When the L12 MnPt₃ (311) surface (3.5 Å thin film) is calculated with PBEsol+DMFT, the computed bandgap energy is 0.0 eV.

When the (100) surface of Ir-Rh-Ni compound IrRhNi₂ (I-4m2, No. 119) (5.4 Å thin film) is calculated with HSE06 hybrid DFT, the computed bandgap energy is 0.0 eV.

When a (10-10) film of Ba2YS3 (about 14 Å thick (on the ordered crystal's own axes), with Pb for the outermost Ba) is calculated with HSE12s+SOC, the computed bandgap energy is 0.0 eV.

We ran rMS-RPBEl on the Y-Ni-Cu-Zn compound YNiCuZn (R3m, No. 160) and found that its computed bandgap energy is 0.0 eV.